DFT results

PBEsol on HSE06 geometries gives an O vacancy with added 2 H (charge +2; 0.9 Å into the amorphous InGa3Zn2O8 from the interface; nearest its centre are O at 1.7 Å, H at 1.8 Å and O at 1.8 Å) in a stack of amorphous Al2O3 on amorphous InGa3Zn2O8 (remark: atoms' shifts narrowly missed their lab check; one small model of the interface; includes a wider rearrangement of the stack) a defect-induced initial-state O 1s core-level shift for one atom 3.7 Å from the defect center of 0.31 eV, a defect-induced O 1s core-level binding energy shift (initial-state approximation, single atom at 3.9 Å from the defect centre, lower-valued of 2 groups there) of 0.04 eV, an initial-state ΔBE(O 1s) due to the defect (single atom, higher ΔBE of 2 site types 3.9 Å from defect center) of 0.22 eV, a defect-induced initial-state Zn 2p core-level shift for one atom 4.4 Å from the defect center of 0.14 eV, a defect-induced initial-state Al 2p core-level shift for one atom 4.4 Å from the defect center of 0.21 eV and a defect-induced initial-state O 1s core-level shift for one atom 4.6 Å from the defect center of 0.02 eV.
r2SCAN gives interstitial H (Hᵢ) diffusion in RhSi [No. 62] (remark: not checked against measurements) a migration energy for three-dimensional diffusion excluding zero-point energy of 0.46 eV and a ZPE-corrected migration barrier for 3D diffusion of 0.47 eV.
r²SCAN + transition-state theory with r²SCAN vibrations predicts that the Si adatom on Nb/Si-terminated C40 NbSi2(11-20) (ideal cut, lowest-energy termination) (remark: this method missed its lab check on pure metals' adatoms; this ideal face wouldn't be stable in equilibrium) has a base-10 logarithm of the defect diffusion coefficient (cm²/s) across [001] at 300 °C of -12.4.
r2SCAN gives interstitial H in a stack of monoclinic HfO2(010) between Mo(110) electrodes with 5.6 more O per nm² (4.1 Å from the electrode's outer plane at interface 1, in the monoclinic HfO2, 9.4×10¹³ per cm²) (remark: one site in one model; the defect moves or rebonds away from this site; only its sign was checked against measurements) an electron barrier shift (positive for an increase in effective work function) of -0.03 eV.
r2SCAN predicts that Zn-Si co-doped wurtzite AlN with 8.33% Zn and 8.33% Si on the cation sites ((0001) film at +3% biaxial strain, one quasi-random Al40Zn4Si4N48 cell) (remark: the same calculation in r2SCAN+rVV10 missed its lab check) has a high-frequency relative permittivity ε∞ perpendicular to c of 4.41 and an optical dielectric constant along the c-axis of 4.56.
r2SCAN predicts that an O atom (bonded to 2 Ga and 1 Zn; 3.65 Å from the defect) (the lower in coupling of 2 such) at interstitial H (charge -1; as H on metal; nearest metals Ga at 1.6 Å, Ga at 2.4 Å, Zn at 2.4 Å, Ga at 2.8 Å and Zn at 2.9 Å) in amorphous 1:3:2 indium-gallium-zinc oxide (remark: such values missed their lab check; a learned potential made the glass; usually not the lowest form at this charge; includes a lasting rearrangement of the glass) has a NQCC C_Q for ¹⁷O of 4.54 MHz and a quadrupolar asymmetry parameter ηQ of 0.82.
ωB97M-V//r²SCAN+rVV10 gives tetrakis(dimethylamido)molybdenum adsorbed on a full inhibitor layer of (dimethylamino)trimethylsilane (bound by SiMe3(NMe2) + H* → SiC3H9* + C2H7N; 2.8 per nm²) on amorphous SiO2 with 4.1 OH per nm² (1.45 nm² cell) (remark: not checked against measurements; one patch of a glass that a learned potential made; the slab has a lower form) an adsorption energy for molecular (undissociated) adsorption, negative if favourable of -0.63 eV.
r²SCAN-D4/SMD//B3LYP-D4 with no outer waters gives the aqueous conversion of [CoCl2(H2O)4] (octahedral, quartet) to [CoCl2(H2O)2] (tetrahedral, quartet) (balanced by liquid water) (remark: not checked against measurements) a standard free energy change ΔG° at 25 °C of -1.1 kJ mol⁻¹.
r2SCAN predicts that an O atom (bonded to 2 Ga; 3.78 Å from the defect) at an O vacancy (charge 0; the missing O was bonded to 2 In, 1 Ga and 1 Zn; nearest metals Zn at 1.7 Å, Ga at 1.7 Å, In at 2.6 Å, In at 3.0 Å and In at 3.7 Å) in amorphous 3:2:1 indium-gallium-zinc oxide (remark: not checked against measurements; a learned potential made the glass; with the core hole its sign may differ) has an O 1s XPS binding energy shift (initial-state approximation) referenced to the mean of all O sites in the defect-free film of 0.11 eV and an initial-state oxygen 1s core-electron binding energy minus that of the same atom without the defect of 0.12 eV.
HSE06-D3(BJ)//r²SCAN+rVV10 with a CCSD(T) cluster correction predicts that the reaction Si3H8(g) → Si3H7* + H* (dissociative adsorption) at two bonded surface atoms (bare Si and bare Si) on otherwise H-passivated Si(110) surface (1.25 nm² cell) (remark: r2SCAN+rVV10 missed its lab check on barriers) has a ΔE‡ relative to the adsorbed reactants of 0.51 eV, a ΔETS (vs. separated reactants) of -0.14 eV, an energy barrier in the reverse direction of 2.45 eV and an overall energy barrier (largest rise from any state to a subsequent one) of 0.51 eV.
PBEsol on r²SCAN geometries gives Li on Ti's site in Ti5Si3 [P63/mcm] (the lowest of the inequivalent sites) (remark: not checked against measurements) a Li impurity formation energy, referenced to bulk Li and bulk Ti of 1.56 eV.
r²SCAN on r²SCAN+rVV10 geometries gives one He atom in glassy Ta₂O₅ (at one cell's lowest site, centred 2.55 Å from the nearest atom of the undisturbed glass, closest contact He to O 2.59 Å) (remark: not checked against measurements; a learned potential made the glass) a ΔE_sol (free gas → dissolved state, negative if exothermic) of 0.06 eV.
LDA predicts that polar o-Hf₀.₅Zr₀.₅O₂ with 6.25% of the cations replaced by Ce ((111) film at +2% biaxial strain, one quasi-random Hf15Zr15Ce2O64 cell, single domain, axis 1 the long one and 3 along the polarization as counted from fluorite) (remark: not checked against measurements) has a C44 of 82 GPa, a C55 of 75 GPa and a C66 of 113 GPa.
r²SCAN + T-matrix and Boltzmann transport predicts that interstitial As in C [Fd-3m] (charge +2, 1 unpaired electron, no free-carrier scattering) (remark: this method missed its lab check on dopants that give free carriers; leaves out scattering by the defect's spin or reorientation; rough, as it's largely extrapolated to long waves) has a lattice thermal conductivity κL (300 K, 1e21 defects/cm³) of 114 W/(m K).
r²SCAN+rVV10//rev-vdW-DF2 gives the reaction HfCl4* → HfCl3* + Cl* on Si-terminated HfSi(210) (axes b < c < a) (remark: the same calculation in rev-vdW-DF2 missed its lab check) an activation energy (Ea) relative to the adsorbed reactant state of 0.42 eV and an ETS − E(gas-phase reactant) of -2.45 eV.
ωB97X-D3(BJ) gives gaseous CoCl(CO)2⁻ (doublet, anion of: dicarbonylchlorocobalt) a Co partial atomic charge (Hirshfeld) of -0.11 e, a Cl partial atomic charge (Hirshfeld) of -0.44 e, a Hirshfeld charge on each CO ligand of -0.22 e, a Hirshfeld spin population on the Co atom of 1.22, a Hirshfeld spin population on the Cl atom of 0.08 and a Hirshfeld spin population ρs of each carbonyl of -0.15.
scalar-relativistic r²SCAN predicts that an isolated pair of neutral Ne and Sb atoms (lowest electronic state found) has a highest occupied one-electron energy level at an internuclear separation of 0.5 Å of -4.66 eV, a highest occupied one-electron energy level at an internuclear separation of 0.6 Å of -4.27 eV, a highest occupied one-electron energy level at an internuclear separation of 0.7 Å of -4.34 eV, a highest occupied one-electron energy level at an internuclear separation of 0.8 Å of -5.23 eV, a highest occupied one-electron energy level at an internuclear separation of 0.9 Å of -4.67 eV and a highest occupied one-electron energy level at an internuclear separation of 1 Å of -4.15 eV.
PBE0-D3(BJ)//ωB97X-D3(BJ) gives gas-phase negative ion formation via e⁻ + SiHFBrI → SiHBrI⁻ + F (remark: not checked against measurements) a 0 K thermochemical threshold energy of 3.57 eV.
PBE0-D3(BJ)//ωB97X-D3(BJ) predicts that the gas-phase dissociative ionization e⁻ + GaH3(py) → GaH3 + pyridine⁺ + 2 e⁻ (py: pyridine) (remark: not checked against measurements) has a 0 K thermochemical threshold energy of 9.90 eV.
PBEsol on rescaled r²SCAN geometries predicts that one F atom captured by the Ni monovacancy in Ni₃Si [No. 221] (F next to 1 Si and 2 Ni, including the vacancy's formation, F taken from F2 gas, removed Ni referred to the pure element) (remark: not checked against measurements) has a solution energy without ZPE correction of 1.32 eV and a solution energy E_sol with r²SCAN ZPE of 1.34 eV.
HSE06 ΔSCF on r²SCAN+rVV10 geometries predicts that a surface O atom (bonded to 2 Ti and 4 Sr; 2.0 Å below the surface's top heavy atom; one of 16 alike) of bare tetragonal SrTiO3(001), SrO-ended (remark: its lab check passed, but had no case like this; the real surface's full reconstruction is left out) has an O 1s binding energy (referenced to the vacuum level, calibrated to one measured line) of 532.14 eV and an O 1s BE shift from the substrate signal of 0.73 eV.
r2SCAN predicts that an O atom (bonded to 2 In and 2 Zn; 3.39 Å from the defect) at an O vacancy (charge 0; the missing O was bonded to 3 In; nearest metals In at 1.8 Å, In at 1.9 Å, In at 2.7 Å, Zn at 3.0 Å and Zn at 3.3 Å) in amorphous In-Zn oxide (In:Zn = 1:1) (remark: not checked against measurements; a learned potential made the glass; with the core hole its sign may differ) has an O 1s XPS binding energy shift (initial-state approximation) referenced to the mean of all O sites in the defect-free film of 0.27 eV and an initial-state oxygen 1s core-electron binding energy minus that of the same atom without the defect of -0.07 eV.
r²SCAN ΔSCF on r²SCAN+rVV10 geometries gives a surface Ru atom (bonded to 6 Al and 4 Ru, and to Cl of the adsorbate; 0.1 Å above the adsorbate-free surface's top heavy atom; one of 2 alike) beside intact adsorbed SiHCl3 on bare (110) face of RuAl (coverage 1.00 per nm²) (remark: its lab check passed, but had no case like this; at best metastable, as a reacted form is lower) a Ru 3d5/2 BE shift from the substrate signal of 0.01 eV, a Ru 3d5/2 core-level shift excluding final-state screening, relative to the same line of the substrate of 0.12 eV and a screening component of the substrate-referenced ruthenium 3d5/2 binding-energy shift of -0.11 eV.
transition-state theory on HSE06-D3(BJ)//r²SCAN+rVV10 gives the reaction O-H* + Hf(NEtMe)4 → O-Hf(NEtMe)3* + HNEtMe (Hf(NEtMe)4 = tetrakis(ethylmethylamido)hafnium) at a full inhibitor layer of (dimethylamino)trimethylsilane (bound by SiMe3(NMe2) + H* → SiC3H9* + C2H7N; 2.5 per nm²), less one molecule per cell, on amorphous HfO₂ with 6.7×10¹⁴ OH/cm² (1.19 nm² cell, gas at 10 Pa) (remark: not checked against measurements; one patch of a glass that a learned potential made; the top may be a constrained point on the way into the layer; with estimated vibrations) a base-10 logarithm of the reverse rate coefficient in s⁻¹ at 250 °C of 3.6 and a base-10 logarithm of the reactive sticking coefficient, 250 °C of -6.0.
non-spin-polarized r²SCAN+rVV10//rev-vdW-DF2 in VASP gives the reaction NH* → H* + N* on Al3Ta(110) (remark: the same calculation in rev-vdW-DF2 missed its lab check; these minima needn't be the lowest) an Ea (forward, from the last local minimum before the TS) of 1.823 eV and an Ea,rev from the local minimum directly following the TS of 0.906 eV.
rev-vdW-DF2 gives the CH₃C(CH₂)N/Co(0001) adsorption system a net charge of the adsorbed species by Bader analysis of -0.84 e, an adsorbate-induced work function change, one adsorbate per 0.85 nm² of -0.84 eV and an ω_max of the adsorbate (harmonic) of 3023 cm^-1.
r²SCAN+rVV10 gives the reaction Hf(OtBu)4 → Hf(OtBu)3* + OtBu* (Hf(OtBu)4 = tetrakis(tert-butoxo)hafnium) on bare Ru(0001) slab (1.57 nm² cell) (remark: not checked against measurements) an energy of the adsorbed products relative to the separated reactants, with surface annealing of -3.35 eV.
HSE06 on r²SCAN geometries gives an O atom (bonded to 1 In, 1 Ga and 2 Zn; 3.34 Å from the defect) at an O vacancy holding two H (charge +2; as one H on metal and a hydroxyl; the missing O was bonded to 1 In and 3 Zn; nearest metals Zn at 1.7 Å, Zn at 2.2 Å, Zn at 2.2 Å, In at 2.5 Å and Zn at 3.0 Å) in amorphous 2:1:3 indium-gallium-zinc oxide (remark: such values missed their lab check; a learned potential made the glass) a NQCC C_Q for ¹⁷O of 4.29 MHz.
PW6B95-D3(BJ)//ωB97X-D3(BJ) gives the formation of Al(SiCl₂CH₃)(CH₃)Cl from Al(CH₃)₂Cl and SiCl₂ via gas-phase insertion a H(products) − H(reactants) at 298 K of -147.5 kJ mol⁻¹.
r2SCAN gives C(Al)–Ga(Al) in sapphire (Al₂O₃) (charge +1, atom: C with 3 O at 1.30 Å, part of the defect) a ground-state q_Bader(C) of 2.35 e.
HSE06 on r²SCAN geometries predicts that an O atom (bonded to 3 In; 3.42 Å from the defect) at interstitial H (charge +1; as a hydroxyl; nearest metals In at 2.7 Å, In at 2.8 Å, In at 3.1 Å, In at 3.2 Å and In at 3.2 Å) in non-crystalline In₂O₃ (remark: such values missed their lab check; a learned potential made the glass; includes a lasting rearrangement of the glass) has a NQCC C_Q for ¹⁷O of 6.35 MHz.
PBE0-D3(BJ)//ωB97X-D3(BJ) gives the gas-phase dissociative electron attachment e⁻ + MoOCl(OtBu) → MoCl(OtBu)⁻ + O (remark: not checked against measurements) a 0 K thermochemical threshold energy of 5.06 eV.